{"formula": "triclinic Gd2 Nb2 O7 P1", "sg": "P1, No. 1", "case": "intermediate defect pair", "xc": "PBEsol+U", "remark": "doubtful: it includes the strain energy of another functional's geometry", "defect pairing energy (negative when pairing is favourable) [eV]": -3.501}